Calculated properties

* A15 V3Ge: r2SCAN+rVV10 C33 302 GPa, C44 63.1 GPa, C66 63.1 GPa; vs experiment: C44 = 69.55 GPa (A15, single crystal, 298 K)
* fluorite EuF2: vdW-DF-cx C33 116 GPa, C44 29.0 GPa, C66 29.0 GPa; vs experiment: C44 = 31.7 GPa (fluorite, single crystal, 77 K, ultrasonic)
* tetragonal CsPb2Br5: DFT-PBE C33 12.1 GPa, C44 5.6 GPa, C66 12.9 GPa
* Bi2ZnB2O7 (Pba2): HSE06+D3 C33 192 GPa, C44 62.9 GPa, C66 50.9 GPa
* ZnO: PBE0 C33 221 GPa, C44 42.8 GPa, C66 45.8 GPa; vs experiment: C33 = 211 GPa, C44 = 42.47 GPa (hexagonal, single crystal, 298 K), C66 = 43.9 GPa (wurtzite, single crystal)
* CuAu-type NbIr: optB86b-vdW C33 459 GPa, C44 139 GPa, C66 49.7 GPa
* MgO: revPBE C33 248 GPa, C44 137 GPa, C66 137 GPa; vs experiment: C44 = 156.13 GPa (single crystal, 298 K)
* tongbaite (Cr3C2): optB86b-vdW C33 516 GPa, C44 238 GPa, C66 250 GPa